First-principles data

r2SCAN meta-GGA predicts that H in the fcc-Cu Σ9(111)/(-1-15)[1-10] asymmetric tilt GB (most favorable segregation site, 1 solute per 1.00 nm²) has a shortest H-Cu distance from the solute of 1.72 Å, a Bader charge of solute H of -0.30 e and a V_Voronoi of the H solute of 7.7 Å^3.